DFT results

| crystal | space group | system | theory | strain perpendicular to the (0001) plane [%] |
|---|---|---|---|---|
| WCrS₂Se₂ | P3m1, trigonal | biaxial ε_∥ = -1%, (0001) plane | PBE+D3(BJ) | 0.396 |
| Y₂O₃ | R3̄c, rhombohedral | biaxial ε_∥ = +1.5%, (0001) plane | DFT (PBE) | -1.429 |
| WSeTe | P3m1, trigonal | biaxial ε_∥ = -3.6%, (0001) plane | rev-vdW-DF2 | 1.793 |
| Li₂MgMn₃O₈ | R3̄m, rhombohedral | biaxial ε_∥ = -1.6%, (0001) plane | DFT (PBE) | 0.887 |
| Pd2Si | P-62m | -2% biaxial strain in the (0001) plane | DFT (LDA) | 3.406 |
| TiNbAlC | P3̄m1, trigonal | biaxial ε_∥ = -1.5%, (0001) plane | DFT (PBE) | 0.857 |
| anti-CdI2-type Ti₂O | P3̄m1, trigonal | biaxial ε_∥ = +0.5%, (0001) plane | DFT (PBEsol) | -0.355 |
| Al₄TeSe₂S | P3m1, trigonal | biaxial ε_∥ = -0.75%, (0001) plane | PBE+D3(BJ) | 0.418 |
| W₂Mo₂Se₃Te₅ | P3m1, trigonal | biaxial ε_∥ = -1.6%, (0001) plane | rev-vdW-DF2 | 0.799 |
| InGaAlP₃ | P3m1, trigonal | biaxial ε_∥ = -1%, (0001) plane | DFT (PBEsol) | 0.548 |
| layered LiNiO₂ | R3̄m, rhombohedral | biaxial ε_∥ = +1.5%, (0001) plane | DFT (PBE) | -0.949 |
| CoPt₃Al₆ | P3m1, trigonal | biaxial ε_∥ = +0.8%, (0001) plane | DFT (PBEsol) | -0.543 |
| BaSr3F8 | R-3m | -0.5% biaxial strain in the (0001) plane | DFT (PBEsol) | 0.450 |
| InGaZnO₄ | R3m, rhombohedral | biaxial ε_∥ = -1.5%, (0001) plane | DFT (PBE) | 1.393 |
| Nd₂AlGaO₆ | R3̄, rhombohedral | biaxial ε_∥ = +1.5%, (0001) plane | DFT (PBEsol) | -0.928 |
| SrCeO₃ | P3m1, trigonal | biaxial ε_∥ = -4.5%, (0001) plane | DFT (PBE) | 4.644 |
| NbWS₃Se | P3m1, trigonal | biaxial ε_∥ = +1%, (0001) plane | PBE+D3(BJ) | -0.293 |
| CsRbMg₂Cl₆ | P6̄m2, hexagonal | biaxial ε_∥ = -3%, (0001) plane | DFT (PBE) | 0.522 |
| ScGe₂SbSe₅ | P3m1, trigonal | biaxial ε_∥ = -1.5%, (0001) plane | rev-vdW-DF2 | 1.127 |
| B₂NP | R3m, rhombohedral | biaxial ε_∥ = -1.6%, (0001) plane | DFT (LDA) | 0.465 |
| hexagonal La2O3 | P-3m1 | +1% biaxial strain in the (0001) plane | DFT (PBE) | -1.203 |
| MgZnO₂ | P3m1, trigonal | biaxial ε_∥ = +1.5%, (0001) plane | DFT (LDA) | -2.042 |
| MoReS3Te | P3m1 | -1% biaxial strain in the (0001) plane | PBE+D3(BJ) | 0.563 |
| Pb₅SiC₂ | P3m1, trigonal | biaxial ε_∥ = -1.5%, (0001) plane | DFT (PBEsol) | 1.517 |
| TiMo₂PtS₈ | P3m1, trigonal | biaxial ε_∥ = -2%, (0001) plane | PBE+D3(BJ) | 0.989 |
| WMoN₂ | P3m1, trigonal | biaxial ε_∥ = -4.5%, (0001) plane | DFT (PBEsol) | 3.125 |
| TaW₂MoSe₈ | P3m1, trigonal | biaxial ε_∥ = -2.4%, (0001) plane | PBE+D3(BJ) | 0.926 |
| Ga₂AlN₃ | P3m1, trigonal | biaxial ε_∥ = +1.5%, (0001) plane | DFT (PBEsol) | -0.766 |
| Ti4C3N | R-3m | -2% biaxial strain in the (0001) plane | DFT (PBE) | 1.032 |
| CdSnO₃ | R32, rhombohedral | biaxial ε_∥ = -1.5%, (0001) plane | DFT (PBEsol) | 1.560 |
| Hf2Zr3CN4 | R-3m | -0.5% biaxial strain in the (0001) plane | DFT (r2SCAN) | 0.398 |
| Ag2InSn | P3m1 | -2% biaxial strain in the (0001) plane | DFT (PBEsol) | 2.036 |